[r²SCAN+D4] 3R-TaSe2 (R3m), (11-20) surface: surface energy = 1.07 J/m²
[MS2] Be2CuPt (Fm-3m, #225), H interstitial (H(i)) (remark: in a cell of 16 atoms): binding energy of one added H atom = -1.24 eV, volume that one added H atom takes up = 3.7 Å³
[r2SCAN] MoNb3BS4(100) surface (I4/mcm, #140): surface energy = 0.01 J/m²
[r2SCAN] Sc6W3Sn2C6 (P-31m): volume = 15.3 Å³ per atom
[r2SCAN] Pt3NiW2 (Pmmm, #47): bulk modulus = 304 GPa
[r2SCAN] AgSi2P3 (Cc): net magnetic moment = 0.00 μB per atom
[r²SCAN+U] NbCu3O4 (I23, #197): density = 5.40 g/cm³, energy above competing phases = 98 meV/atom
[r2SCAN] GeS2 (germanium disulfide) (P42/nmc, #137): theoretical band gap = 1.49 eV [measured: GeS2 (phase not stated): band gap 3.4 eV]